Computed values

monoclinic Ga₂InAl₂P₃As₂ (Cm); PBE; energy relative to the composition-weighted average of In₃Ga₂P₃As₂ and Al₃Ga₂P₃As₂ in their Cm forms: 5.880 meV/atom